Crystal; Symmetry; Functional; Remark; Mixing enthalpy with respect to P4mm Ca2Ir2GaSi and P4mm Ca2Ru2GaSi [meV atom⁻¹]
Ca2RuIrGaSi; Pmm2; r2SCAN+rVV10; doubtful: it includes the strain energy of another functional's geometry; -26.54